Within BLYP, Ga₃Ti₂Hf₃ (P6₃/mcm) is found to have a magnetic moment per atom of 0.08 μB per atom.
Within PET-OMAD-S (machine-learned potential), VZrTi₂Si₄ (Pmmm) is found to have a ΔHf of -0.52 eV per atom.
Within r2SCAN+rVV10, Fe₂BiAlO₆ (R3) is found to have an electronic density of states at the Fermi level N(EF) of 0.566 states/eV per atom, a spin polarization near the Fermi level of -100 % and a maximum spin magnetic moment on a single atom of 3.906 Bohr magnetons.
Co₆GeSi₅ (Pmm2) (-1.5% axial strain in the [001] direction) was studied in DFT (PBEsol), where its d_max from Ge to its first coordination shell equals 2.743 Å and its average strain perpendicular to the loading direction equals 0.415 %.
wurtzite ZnS (uniaxial ε_[112̄0] = +2.4%, ε⊥ = 0) was studied in DFT (PBEsol), where its mean nearest-neighbor separation equals 2.335 Å, its d_min(S–first shell) equals 2.335 Å and its d_max from S to its first coordination shell equals 2.343 Å.
BTiN₂Cl (I4̄m2) was studied in PET-MAD-S 1.6 (machine-learned potential), where its c11 equals 140.4 GPa, its c12 equals 158.1 GPa, its c13 equals 91.54 GPa, its c33 equals 317.9 GPa and its c44 equals 0.39 GPa.
As measured, GaP0.5As0.5 (alloy, F-43m) has a smallest direct gap of 2.04 eV (polycrystal, 1e+17 carriers per cm³, 300 K, electroreflectance). Within PBE0, CuPt-ordered Ga₂PAs is found to have a calculated minimum vertical band gap of 2.289 eV.
Within DFT (PBE), AgLiH₂O₂ (Pma2) (remark: doubtful) is found to have a hole effective mass mh* harmonically averaged over directions of 1.477 m_e.
ScYSi₂O₇ (C2/c) (ordered C2 structure with 33% unlike-atom pairs) was studied in DFT (PBEsol) (remark: doubtful), where its hole effective mass mh* harmonically averaged over directions equals 2.857 m_e.
Within PET-OMat-S (machine-learned potential), NbErO₄ (I4̄m2) is found to have a softest optical mode frequency at q = 0 (negative if unstable) of -157.2 cm-1.
PbZnCu₂S₄ (I4̄2m) was studied in PET-OMAD-S (machine-learned potential), where its bulk modulus B0 equals 69 GPa.
Zn₅Cd₃ (Pmm2) was studied in DFT (PBEsol), where its unit cell dimension a equals 2.860 Å, its lattice parameter b equals 9.095 Å, its c lattice constant equals 5.134 Å, its calculated density equals 8.258 g/cm3, its mean nearest-neighbor separation equals 2.764 Å and its d_min(Cd–first shell) equals 2.795 Å.
Within PBE0@PBE, Ga₂InN₃ (I4̄m2) (-1% axial strain in the [001] direction) is found to have a calculated band gap of 2.46 eV.
Co₂GdGeSi (I4mm) was studied in DFT (PBEsol), where its calculated band gap equals 0.00 eV.
Within r2SCAN meta-GGA, VTiGe₂ (Pmmm) is found to have a DOS near EF (about ±0.2 eV) of 0.651 states/eV per atom.
Ag₂Se (Fm3̄m) (-1.2% equibiaxial strain in (001)) was studied in DFT (PBEsol), where its energy relative to the unstrained structure equals 0.213 meV per atom and its average in-plane stress (σxx + σyy)/2 (tensile > 0) equals -0.182 GPa.
Within DFT (PBEsol), Zn₄Ca₃As₄ (Immm) is found to have a unit cell dimension a of 3.998 Å, a lattice parameter b of 8.202 Å, a c lattice constant of 13.37 Å, a calculated density of 5.161 g/cm3, a mean nearest-neighbor separation of 2.654 Å and a d_min(As–first shell) of 2.496 Å.
Within DFT (PBEsol), Ge₂N₂O (Cmc2₁) (uniaxial ε_[001] = -1.5%, ε⊥ = 0) is found to have a calculated band gap of 2.73 eV.
Within SevenNet-l3i5 (machine-learned potential), GaAuSe₂ (P3m1) is found to have an average volume per atom of 26.7 A^3/atom.
Within HSE06 hybrid DFT, SnTiSr₂O₆ (P4/mmm) is found to have a calculated band gap of 4.47 eV.
A two-dimensional structure of W₂S₃Se (+2% equibiaxial in-plane strain) was studied in PBE0@PBE (remark: doubtful), where its E_vac − E_CBM equals 3.77 eV.
Sc5InN6 (Cmmm) (-1% biaxial strain in the (001) plane) was studied in DFT-LDA, where its calculated minimum vertical band gap equals 0.321 eV.
Within r2SCAN meta-GGA, PtIr₇ (Cmmm) (-1.2% equibiaxial strain in (010)) is found to have a calculated band gap of 0.00 eV.
CSi₃ (P4̄m2) was studied in r2SCAN meta-GGA, where its softest optical mode frequency at q = 0 (negative if unstable) equals 204.7 cm-1.